{"compound": "a-InGaZnO4 at a low density of 5.24 g/cm³", "system": "In atom (bonded to 5 O; 3.43 Å from the defect) at interstitial H (charge +1; as a hydroxyl; nearest metals In at 2.4 Å, In at 2.6 Å, Ga at 2.9 Å, Ga at 3.0 Å and Zn at 3.2 Å)", "method": "r²SCAN", "remark": "not checked against measurements; a learned potential made the glass; without the cell's charged background, about 0.2 eV higher per unit of positive charge; with the core hole its sign may differ", "initial-state In 1s binding-energy shift (relative to its element's mean in the defect-free film) [eV]": 0.35, "initial-state In 1s binding-energy shift (relative to the same atom without the defect) [eV]": 0.07}
{"compound": "non-crystalline In–Ga–Zn oxide with [In]:[Ga]:[Zn] = 2:1:1", "system": "In atom (bonded to 6 O; 3.38 Å from the defect) at interstitial H (charge -1; as H on metal; nearest metals In at 1.8 Å, Zn at 1.9 Å, Zn at 1.9 Å, Zn at 2.3 Å and Ga at 3.2 Å)", "method": "r²SCAN", "remark": "not checked against measurements; a learned potential made the glass; usually not the lowest form at this charge; without the cell's charged background, about 0.2 eV higher per unit of positive charge; with the core hole its sign may differ", "initial-state In 1s binding-energy shift (relative to its element's mean in the defect-free film) [eV]": -0.02, "initial-state In 1s binding-energy shift (relative to the same atom without the defect) [eV]": -0.11}
{"compound": "amorphous In-Ga-Zn oxide (In:Ga:Zn = 1:1:2)", "system": "In atom (bonded to 4 O and 1 H; to 5 O without the defect; 2.05 Å from the defect) at an O vacancy holding two H (charge +2; as one H on metal and a hydroxyl; the missing O was bonded to 3 In and 1 Zn; nearest metals Zn at 1.9 Å, In at 2.0 Å, In at 2.3 Å, In at 2.9 Å and Zn at 3.7 Å)", "method": "r²SCAN", "remark": "not checked against measurements; a learned potential made the glass; without the cell's charged background, about 0.2 eV higher per unit of positive charge; with the core hole its sign may differ", "initial-state In 1s binding-energy shift (relative to its element's mean in the defect-free film) [eV]": 0.79, "initial-state In 1s binding-energy shift (relative to the same atom without the defect) [eV]": 0.57}
{"compound": "amorphous In-Ga-Zn oxide (In:Ga:Zn = 10:1:1)", "system": "In atom (bonded to 6 O; 3.66 Å from the defect) (the lower in shift of 2 such) at an O vacancy holding two H (charge 0; as two H on metals; the missing O was bonded to 4 In; nearest metals In at 2.1 Å, In at 2.2 Å, In at 2.3 Å, In at 2.3 Å and In at 3.4 Å)", "method": "r²SCAN", "remark": "not checked against measurements; a learned potential made the glass; with the core hole its sign may differ", "initial-state In 1s binding-energy shift (relative to its element's mean in the defect-free film) [eV]": -0.38, "initial-state In 1s binding-energy shift (relative to the same atom without the defect) [eV]": -0.03}
{"compound": "amorphous In-Ga-Zn oxide (In:Ga:Zn = 4:2:3)", "system": "In atom (bonded to 4 O; to 5 O without the defect; 2.43 Å from the defect) at an O vacancy (charge +2; the missing O was bonded to 2 In, 1 Ga and 1 Zn; nearest metals Ga at 2.1 Å, In at 2.4 Å, In at 2.5 Å, Zn at 2.7 Å and In at 3.0 Å)", "method": "r²SCAN", "remark": "not checked against measurements; a learned potential made the glass; without the cell's charged background, about 0.2 eV higher per unit of positive charge; with the core hole its sign may differ", "initial-state In 1s binding-energy shift (relative to its element's mean in the defect-free film) [eV]": 0.66, "initial-state In 1s binding-energy shift (relative to the same atom without the defect) [eV]": 0.47}
{"compound": "a-In-Zn-O (cation ratio In:Zn = 2:1)", "system": "In atom (bonded to 6 O; 3.49 Å from the defect) at an O vacancy holding two H (charge +2; as one H on metal and a hydroxyl; the missing O was bonded to 4 In; nearest metals In at 2.1 Å, In at 2.2 Å, In at 2.7 Å, In at 3.1 Å and In at 3.5 Å)", "method": "r²SCAN", "remark": "not checked against measurements; a learned potential made the glass; without the cell's charged background, about 0.2 eV higher per unit of positive charge; with the core hole its sign may differ", "initial-state In 1s binding-energy shift (relative to its element's mean in the defect-free film) [eV]": 0.08, "initial-state In 1s binding-energy shift (relative to the same atom without the defect) [eV]": 0.08}
{"compound": "amorphous-phase In2O3", "system": "In atom (bonded to 4 O; 3.83 Å from the defect) at interstitial H (charge -1; as H on metal; nearest metals In at 1.8 Å, In at 2.0 Å, In at 2.5 Å, In at 3.3 Å and In at 3.7 Å)", "method": "r²SCAN", "remark": "not checked against measurements; a learned potential made the glass; usually not the lowest form at this charge; without the cell's charged background, about 0.2 eV higher per unit of positive charge; with the core hole its sign may differ", "initial-state In 1s binding-energy shift (relative to its element's mean in the defect-free film) [eV]": 0.06, "initial-state In 1s binding-energy shift (relative to the same atom without the defect) [eV]": -0.06}
{"compound": "non-crystalline In–Ga–Zn oxide with [In]:[Ga]:[Zn] = 3:1:2", "system": "In atom (with a share of the trapped electrons; neighbours O at 2.05, 2.14, 2.15 and 2.37 Å; nearest metal In at 2.82 Å; 5.1 Å from the defect) at interstitial H (charge -1; as a hydroxyl; nearest metals Zn at 2.3 Å, In at 2.4 Å, In at 2.7 Å, In at 2.8 Å and In at 3.0 Å)", "method": "r²SCAN", "remark": "not checked against measurements; a learned potential made the glass; metals trap two of the electrons, and in HSE06 such forms are almost never as stable as charge +1; includes a lasting rearrangement of the glass; without the cell's charged background, about 0.2 eV higher per unit of positive charge; with the core hole its sign may differ", "initial-state In 1s binding-energy shift (relative to its element's mean in the defect-free film) [eV]": 0.21, "initial-state In 1s binding-energy shift (relative to the same atom without the defect) [eV]": 0.12}